Computed values

Calculations on Cs2CuBr2Cl2 [I4/mmm] with r2SCAN+rVV10 yield a compression modulus of 22 GPa.
With PBE force theorem, mean field, we obtain for tetragonal Rb2MnPdF6 [P4/mmm] (transition: Néel) a Néel temperature in the mean-field approximation (force theorem) of 748 K.
With HSE06 hybrid DFT, we obtain for monoclinic LuSCl [P2_1/c] a computed E_gap of 3.8 eV.
Calculations on triclinic WMoO6 [P-1] with r2SCAN+U yield a formation energy from the elements of -2.0 eV/atom.
Calculations on orthorhombic Ba5Rh5Ga [Amm2] with r2SCAN meta-GGA yield a net magnetization of 0.1 μ_B/atom.
With r2SCAN+rVV10, we obtain for monoclinic TlLaSiS4 [P2_1/m] a density of 4.69 g/cc, an energy relative to competing phases of -19 meV atom⁻¹ and an energy of cohesion of 4.81 eV/atom.
With DFT (PBE), we obtain for orthorhombic YPtSi2 [Immm] a formation energy from the elements of -1.0 eV/atom.
With r2SCAN meta-GGA, we obtain for tetragonal VCoAl5 [P4/mmm] a computed E_gap of 0.0 eV.
Calculations on tetragonal CsGaCl4 [I-4] with DD-r2SCANH with spin-orbit coupling yield a computed E_gap of 8.1 eV.
With DFT (PBE), we obtain for hexagonal Ca5La2C [P6_3/mmc] a cell volume per atom of 36 Å^3/atom.
With r2SCAN meta-GGA, we obtain for CoGa2S4 [I-4] a cell volume per atom of 21 Å^3/atom.
With LAK, we obtain for tetragonal Li7P5 [I-42m] an energy relative to competing phases of 13 meV atom⁻¹.
Calculations on hexagonal Gd3Rh2In4 [P-62m] with r2SCAN meta-GGA yield a rigidity modulus of 26 GPa and a tensile modulus of 72 GPa.
Calculations on Si3Br7 [R-3] with r2SCAN+rVV10 yield a net magnetization of 0.0 μ_B/atom.
With the RPA on formation and cohesion (on PBEsol's orbitals), we obtain for orthorhombic Na2AuAs [Cmcm] a RPA formation energy of -0.53 eV/atom and a RPA atomization energy per atom of 2.54 eV/atom.
Calculations on monoclinic BaSi5PN9 [Cm] with G0W0@r2SCAN, before the exciton yield a computed fundamental gap from G0W0 without electron–hole interaction of 6.02 eV.
With DFT (PBE), we obtain for Fe3Co4Al [Im-3m] a formation energy from the elements of -0.2 eV/atom.
With GW (G0W0@r2SCAN), we obtain for rhombohedral Ra2SrMoO6 [R-3] (start: r²SCAN) a computed E_gap of 3.8 eV.
With DFT (PBE), we obtain for monoclinic PbF2 [C2/m] a density of 7.87 g/cc, an energy relative to competing phases of 96 meV atom⁻¹ and an energy of cohesion of 4.03 eV/atom. In the lab, PbF2 (phase not stated) shows a density of 8.37 g/cm³ (293 K) and a cohesive energy of 244.2 kcal/mol (experimental atomization energy per formula unit).
Calculations on monoclinic Y5Mo2O12 [C2/m] with DFT (PBE) yield a maximum atomic magnetic moment μ_max of 0.19 Bohr magnetons, a volume magnetization μ_0M of 0.00 T and an energy of the lowest non-ferromagnetic order relative to the ferromagnetic state of -1 meV per magnetic atom.
Calculations on tetragonal Cs2NaAgCl6 [I4/mmm] with r2SCAN+rVV10 yield a net magnetization of 0.0 μ_B/atom.
With r2SCAN meta-GGA, we obtain for Na3Cr2H9 [R3] a maximum atomic magnetic moment μ_max of 2.03 Bohr magnetons and a volume magnetization μ_0M of 0.44 T.
Calculations on tetragonal RbVHSe [P4/mmm] with r2SCAN+rVV10 yield a net magnetization of 0.0 μ_B/atom.
Calculations on monoclinic KCoSi2O6 [C2/c] with r2SCAN meta-GGA yield a density of 3.63 g/cc, an energy relative to competing phases of 87 meV atom⁻¹ and an energy of cohesion of 5.59 eV/atom.
Calculations on In2Ti3TeO12 [C2] with PBEsol, at 300 K with vibrations yield a mean atomic volume at T = 300 K from the PBEsol functional with lattice vibrations of 11.53 Å^3/atom.
With DD-r2SCANH with spin-orbit coupling, we obtain for BaLu2PtO5 [P4/mbm] a DD-r2SCANH minimum direct gap minus fundamental gap of 0.08 eV.
With GW (G0W0@r2SCAN), we obtain for tetragonal LiPO2F2 [P4_2mc] (start: r²SCAN) a computed E_gap of 10.9 eV.
With DFT (PBE), we obtain for orthorhombic Ta2BeB [Amm2] a density of 13.08 g/cc, an energy of cohesion of 7.15 eV/atom and a density of states at the Fermi energy of 0.38 per eV per atom.
With r2SCAN+rVV10, we obtain for rhombohedral Cs3Au3SbAs [R-3m] a net magnetization of 0.0 μ_B/atom.
Calculations on tetragonal CaGa2Al2 [I4/mmm] with DFT (PBE) yield a net magnetization of 0.0 μ_B/atom.
With r2SCAN+rVV10, we obtain for rhombohedral K3La5As6 [R3] a formation energy from the elements of -1.3 eV/atom.
Calculations on MgTiV2N4 [Pnnm] with r2SCAN meta-GGA yield a density of 5.37 g/cc, an energy relative to competing phases of 14 meV atom⁻¹, an energy of cohesion of 5.81 eV/atom and a density of states at the Fermi energy of 0.03 per eV per atom.